Task: estimate the LDA result for Mg2Cd2CaZnSe6 (space group No. 8).
Answer: reciprocal of the direction-averaged inverse hole effective mass 0.425 m_e